Simulation summary

compound; space group; case; method; remark; result
VWTaC3; P3m1; -; SG4; -; N(E) within ~0.2 eV of EF 0.495 states/eV per atom
tetragonal Hf₅TaAg₂; P4̄m2, tetragonal; -; r²SCAN+SOC; doubtful: it includes the strain energy of another functional's geometry; E_form 0.10 eV/atom
orthorhombic MoSSe; Pnnm, orthorhombic; isolated sheet, N = 2 layers; HISS+SOC; -; VBM depth below vacuum 5.96 eV
cubic Ca₂NiO₄; Fd3̄m, cubic; -; N12; -; V/N 13.1 Å³ per atom
monoclinic ScSeS(100) slab; P2₁, monoclinic; film 7.4 angstroms in thickness; WC; doubtful: the cells may differ in a second way, such as a distortion that only some of them made, so their differences needn't come from the stated change; electron affinity (EA) 3.71 eV
hexagonal Sr₂CoCuP₂; P6̄m2, hexagonal; neutral phosphorus vacancy (next to 3 Cu), 24-atom cell, chemical potentials of the pure elements; r2SCAN meta-GGA; -; formation enthalpy 3.53 eV
triclinic ordered Si₀.₆₂₅Ge₀.₃₇₅N₂; P1̄, triclinic; -; HSE06 hybrid DFT; -; "crystal density 5.284 g/cc; average nearest-neighbour interatomic distance 1.606 Å; cell length a 6.367 Å; b lattice parameter 6.371 Å; lattice parameter c 6.371 Å; mean Si–neighbor distance (6 nearest neighbors) 1.902 Å"
orthorhombic Ta₂NbW₂Mo₂; Amm2, orthorhombic; -; PET-MAD-S 1.6 (machine-learned potential); -; "S-wave velocity of the polycrystalline material 2.336 km s⁻¹; ΘD (elastic) 303.9 K"
trigonal Rb₂KAt₃; P3̄m1, trigonal; -; r2SCAN meta-GGA; -; E_form -1.75 eV/atom
orthorhombic Sc₃ZrN₄; Cmmm, orthorhombic; carbon-for-nitrogen substitution (next to 4 Sc and 2 Zr), site fraction 1/16; HSE06 hybrid DFT; -; N(E) within ~0.4 eV of EF 0.114 states/eV per atom
Ba2RuN2; I4/mmm; Lu substituting for Ba, 1 in 10; PET-MAD-S 1.6 (machine-learned potential); -; substitution energy -0.63 eV
Hf2MoRu; P4/mmm; -; HSE06 hybrid DFT; -; "N(E) within ~0.2 eV of EF 0.704 states/eV per atom; mean carrier speed at the Fermi energy 5.950 10⁵ m/s"
CrCoPt2; P4/mmm; -; r2SCAN meta-GGA; doubtful: the cell isn't fully relaxed; bulk modulus 166 GPa
Mg6PtGa2; P-62m; -; HSE06 hybrid DFT; -; N(E) within ~0.4 eV of EF 0.307 states/eV per atom
CsRbAg2HfSe4; P2; neutral Hf vacancy, 36-atom cell; r2SCAN meta-GGA; -; "net μ_spin per cell 2 Bohr magnetons; highest spin moment of any atom 0.320 Bohr magnetons"
tetragonal Fe₄CoAl₅; P4/mmm, tetragonal; -; r2SCAN meta-GGA; doubtful; "cell length a 2.856 Å; lattice parameter c 14.23 Å"
WTiSi2; Pmn21; -; r2SCAN meta-GGA; -; E_form -0.38 eV/atom
hexagonal Mg₂LaZnP₃; P6₃/mmc, hexagonal; antimony-for-phosphorus substitution (3-fold site), site fraction 1/18; HSE06 hybrid DFT; -; "cell length a 4.158 Å; lattice parameter c 21.55 Å; mean dopant–neighbour distance over the 3 closest atoms 2.821 Å; volume change per atom 1.376 %"
orthorhombic Mg₃La₄; Cmmm, orthorhombic; cadmium-for-magnesium substitution, site fraction 1/12; mBEEF; -; N(E) within ~0.4 eV of EF 1.336 states/eV per atom
orthorhombic La₃InGe; Fmmm, orthorhombic; -; DFT-LDA; -; N(E) within ~0.4 eV of EF 0.860 states/eV per atom
Mg3ZnO4; P-43m; Cl substituting for O, 1 in 16; HSE06 hybrid DFT; doubtful: it includes the strain energy of another functional's geometry; substitution energy 4.17 eV
Hf4PdCu; Cmmm; neutral Pd-on-Cu antisite, 36-atom cell; DFT (PBEsol); -; N(E) within ~0.4 eV of EF 0.636 states/eV per atom
LaYPdCu; F-43m; (110) surface, 7.5 Å film; r²SCAN+SOC; -; theoretical band gap Eg 0.00 eV
monoclinic ScBiSe₃(010) slab; P2₁/m, monoclinic; film 7.9 angstroms in thickness; WC; -; VBM depth below vacuum 5.59 eV
monoclinic Pt₄Ag; C2/m, monoclinic; -; DFT (PBEsol); -; N(E) within ~0.2 eV of EF 1.402 states/eV per atom
cubic MnRhPtAl(110) slab; F4̄3m, cubic; film 6.4 angstroms in thickness; r2SCAN meta-GGA; -; "N(E) within ~0.2 eV of EF 0.396 states/eV per atom; spin polarization P close to the Fermi level -5.95 %; highest spin moment of any atom 4.224 Bohr magnetons"
monoclinic K₄AuCuAsP; Cm, monoclinic; -; MACE-MPA-0 (machine-learned potential); -; E_form -0.43 eV/atom
hexagonal NbMo₃C₂N₂; P6̄m2, hexagonal; neutral nitrogen vacancy, 32-atom cell, chemical potentials of the pure elements; r²SCAN+D3(BJ)-ATM; -; formation enthalpy 3.39 eV
tetragonal RhPd₈; I4/mmm, tetragonal; -; r2SCAN meta-GGA; -; "cell length a 8.278 Å; lattice parameter c 3.898 Å; crystal density 11.86 g/cc; average nearest-neighbour interatomic distance 2.743 Å; mean Pd–neighbor distance (12 nearest neighbors) 2.760 Å"
FeIr₂Pt; -; slab cut parallel to the (100) plane, approximately 8 Å thick, with Co on the outermost Fe sites; HSE06 hybrid DFT; -; net magnetization 0.99 μ_B/atom
tetragonal Fe₆CoPt₂Ni; P4mm, tetragonal; -; HSEsol; -; theoretical band gap Eg 0.00 eV
trigonal Ca₆S₂OCl₆; P3̄1m, trigonal; -; PBEsol+D3; -; bulk modulus 35 GPa